First-principles data

We ran DFT (r2SCAN) on Mo4 S1 Se1 Te6 in Pm (under uniaxial strain of +1.5% in the [010] direction, other dimensions fixed) and found that its theoretical E_g (direct) is 0.935 eV.